Calculated properties

Crystal; Case; Method; Remark; Result
pristine (-111) facet of m-HfO2; "W atom (in F5W; bonded to 5 F, and to 2 O of the surface) of the adsorbed product of the step WF6 → WF5* + F*, 0.76 nm⁻² coverage"; PBEsol ΔSCF on r²SCAN+rVV10 geometries; "not checked against measurements; the product may have lower forms; less sure, as electrons probably drifted into a level that the hole pulls down; less sure for a transition metal in a compound"; shift in W 4f7/2 core ionisation energy relative to tungsten attached to 6 F in WF6 gas -3.29 eV
gas-phase ion-pair formation e⁻ + SeMe(OSiMe3) → SeMe⁻ + OSiMe3⁺ (rearranged) + e⁻; -; CCSD(T)//ωB97X-D3(BJ); not checked against measurements; 0 K thermochemical limit for the reaction 7.17 eV